Simulation summary

| formula | symmetry | system | theory | remark | result |
|---|---|---|---|---|---|
| HfZrSn$_{2}$Se$_{8}$ | - | nanosheet | MACE-MPA-0 (machine-learned potential) | - | enthalpy of mixing from the two-dimensional end members ZrSnSe$_{4}$ and HfSnSe$_{4}$ of the same structure type 1.102 meV per atom |
| GaSeF | Pnnm, #58 | nanosheet, layer count 2 | MS-B86bl | - | electron affinity 4.4 eV |
| barium ferroniobate | Fm$\bar{3}$m, #225 | point defect Sn$_{\mathrm{Nb}}$, 1 of 4 replaced | HSE06 | not the ground state | calculated max. energy gap near E$_{F}$ 1.952 eV; calculated E$_{LUMO}$ − E$_{HOMO}$ 0.000 eV; net magnetic moment of the simulation cell (spin only) 19 Bohr magnetons; largest atomic spin magnetic moment 4.232 Bohr magnetons |
| CaCu$_{4}$Si$_{3}$ | P4/mmm, #123 | - | optB88-vdW | - | density of states within about 0.4 eV of the Fermi energy 0.366 states/eV per atom |
| MgYZn$_{4}$ | P6/mmm, #191 | point defect Mg$_{\mathrm{i}}^{0}$, periodic cell with 36 atoms | GGA-PBEsol | - | density of states within about 0.4 eV of the Fermi energy 0.457 states/eV per atom |
| Sc$_{4}$C$_{2}$F$_{3}$ | - | nanosheet | GGA-PBEsol | - | E$_{vac}$ − E$_{F}$ 3.9 eV |
| Pt$_{6}$ZnSb | Fm$\bar{3}$m, #225 | point defect Va$_{\mathrm{Pt}}^{0}$, relative to the pure elements, supercell of 32 atoms | GGA-PBEsol | - | defect formation energy 0.8 eV |
| Mg$_{2}$Hf$_{2}$Pt$_{3}$ | Cm, #8 | - | r2SCAN+SOC | - | density of states within about 0.4 eV of the Fermi energy 0.298 states/eV per atom |
| (110)-oriented Y$_{3}$PdAg$_{2}$ surface | P4/mmm, #123 | d$_{slab}$ = 7.5 Å | optB86b-vdW | - | density of states within about 0.2 eV of the Fermi energy 0.891 states/eV per atom |
| (11$\bar{2}$0)-oriented titanium(II) selenide surface | P$\bar{6}$m2, #187 | d$_{slab}$ = 10.1 Å | HSE06 | doubtful: it includes the strain energy of another functional's geometry | surface energy per unit area 1.3 J/m^2 |
| Ba$_{3}$Pd$_{7}$In$_{2}$ | C2/m, #12 | point defect Pb$_{\mathrm{In}}$, 1 of 6 replaced | r²SCAN | - | substitution energy 0.6 eV |
| TiTa$_{3}$W$_{2}$N$_{6}$ | P3m1, #156 | point defect Va$_{\mathrm{W}}^{0}$ (site 1 of 2), periodic cell with 48 atoms | r²SCAN | - | average nearest-neighbor outward relaxation at the defect site 0.043 Å; maximum host-atom displacement 0.123 Å |
| (001)-oriented magnesium orthogermanate surface | Fddd, #70 | d$_{slab}$ = 8.1 Å | vdW-DF2 | doubtful: it includes the strain energy of another functional's geometry | surface energy per unit area 1.1 J/m^2 |
| (100)-oriented AgCd$_{2}$AlSe$_{4}$ surface | I$\bar{4}$2m, #121 | d$_{slab}$ = 9.0 Å | r2SCAN+D3(BJ)-ATM | - | calculated minimum vertical band gap 1.595 eV |
| TaRh$_{2}$Al | I4/mmm, #139 | - | r²SCAN | - | ΔH$_{f}$ -0.8 eV atom⁻¹ |
| VIn$_{2}$AlO$_{6}$ | R3, #146 | point defect Va$_{\mathrm{O}}^{0}$ (site 2 of 2), periodic cell with 40 atoms | r²SCAN | - | net magnetic moment of the simulation cell (spin only) 8 Bohr magnetons; largest atomic spin magnetic moment 1.645 Bohr magnetons |